Calculated properties

r2SCAN run on LaCu3Rh4O12 (lanthanum copper rhodium oxide) (Im-3) finished: theoretical density = 7.50 g/cm^3, energy of cohesion = 4.84 eV/atom
r2SCAN run on hexagonal LaBr3 (P63/m) finished: K_0 = 30 GPa
PBE run on hexagonal VCsCl3 (P63/mmc) finished: net magnetization = 0.00 μ_B/atom
PBE run on α-quartz SiO2 (P3221) finished: K_0 = 32 GPa [lab value: bulk modulus 37 GPa (α-quartz)]
HSE06 run on NaLiTcO4 (Imma) finished: theoretical band gap = 1.39 eV
r2SCAN run on LiPO3 (Cc) finished: theoretical density = 2.07 g/cm^3, formation energy ΔE_cp relative to the most competing phases = 16 meV/atom, energy of cohesion = 5.14 eV/atom [lab value: LiPO3 (phase not stated): density 2.461 g/cm³]
r²SCAN+U run on FeO2 (I-42d) finished: net magnetization = 0.00 μ_B/atom
r2SCAN run on RaAg2GeS4 (I-42m) finished: net magnetization = 0.00 μ_B/atom
r²SCAN+D4 run on OH2I2Cl (C2/m), nonmagnetic calculation finished: enthalpy of formation = -0.55 eV/atom
r²SCAN+U run on UO2Br2 (Pnma) finished: enthalpy of formation = -2.29 eV/atom [lab value: UO2Br2 (phase not stated): formation enthalpy -276.6 kcal/mol (298 K)]
r2SCAN run on CaGeSi (P63mc), no spin finished: enthalpy of formation = -0.48 eV/atom
PBE0 run on smithsonite (ZnCO3) (R-3c) finished: net magnetization = 0.00 μ_B/atom
PBE run on intermetallic Ti3Ni4Al (Im-3m) finished: modulus of rigidity = 40 GPa, elastic modulus (E) = 112 GPa
r²SCAN+D4 run on (SCl2)(PSCl3) (P1) finished: enthalpy of formation = -0.54 eV/atom
r2SCAN run on intermetallic MnIn2 (P4/mmm) finished: mean atomic volume = 22.6 Å³/atom
r²SCAN+rVV10 run on RbTlHg2Br6 (P21/m) finished: theoretical density = 5.99 g/cm^3, formation energy ΔE_cp relative to the most competing phases = 22 meV/atom, energy of cohesion = 2.28 eV/atom
r2SCAN run on intermetallic PrAgGa (Imm2) finished: theoretical density = 7.72 g/cm^3, formation energy ΔE_cp relative to the most competing phases = 1 meV/atom, DOS at the Fermi level = 0.49 per eV per atom
r2SCAN run on Sr2CaIrO6 (P21/c) finished: theoretical density = 6.07 g/cm^3, formation energy ΔE_cp relative to the most competing phases = -51 meV/atom, energy of cohesion = 5.35 eV/atom
HSEsol run on ZnBaSi2Te6 (P1) finished: theoretical band gap = 1.97 eV
PBE+U run on MnVO3 (Cc) finished: largest atom-resolved magnetic moment = 4.13 Bohr magnetons, magnetisation μ_0M = 0.00 T, energy of the lowest non-ferromagnetic order relative to the ferromagnetic state = -7 meV per magnetic atom
r²SCAN+rVV10 run on SrHfP2 (strontium hafnium phosphide) (R-3m) finished: theoretical density = 6.05 g/cm^3, formation energy ΔE_cp relative to the most competing phases = -54 meV/atom, energy of cohesion = 5.34 eV/atom, DOS at the Fermi level = 0.10 per eV per atom
PBE run on Lu2W3O12 (R32) finished: theoretical band gap = 4.49 eV
r²SCAN+U run on Mn2FeMoO6 (P1) finished: mean atomic volume = 11.0 Å³/atom
PBE run on V12S7 (vanadium sulfide) (P-6) finished: enthalpy of formation = -0.67 eV/atom